First-principles data

1. Ag2GeS3 (Cmc21): r2SCAN density ρ 4.76 g/cm^3, formation energy with respect to competing phases 5 meV per atom, cohesive energy 3.38 eV atom⁻¹ [expt.: density 4.828 g/cm³ (orthorhombic, calculated from lattice parameters, X-ray)]
2. Be2PdBr6 (Pmna): optB86b-vdW density ρ 4.27 g/cm^3, formation energy with respect to competing phases 35 meV per atom
3. ZrGaAuO4 (P-1): r2SCAN density ρ 7.86 g/cm^3, formation energy with respect to competing phases 116 meV per atom, cohesive energy 5.58 eV atom⁻¹
4. TiGe5 (P21/m): r2SCAN density ρ 5.87 g/cm^3, formation energy with respect to competing phases 87 meV per atom, cohesive energy 4.15 eV atom⁻¹, DOS at the Fermi level 0.24 per eV per atom